Calculated properties

We ran rev-vdW-DF2 on Ru–ring bond cleavage in Ru(cyclo[CH2CHCHCHCHCH])(C6H6)* on Ru(0001) to give adsorbed Ru(C6H6) and adsorbed cyclo[CH2CHCHCHCHCH] (remark: this method missed its lab check; the barrier may be far too high, as the path may not begin at the reactant's lowest pose) and found that its forward activation barrier from the adsorbed reactant is 0.93 eV.